Calculated properties

DFT (r2SCAN) predicts that the Zn_{Li} defect (4-fold site) in LiH₂N (C2, #5) (1/8 substitution) (remark: doubtful: it includes the strain energy of another functional's geometry) has a substitution energy E_sub of 2.80 eV.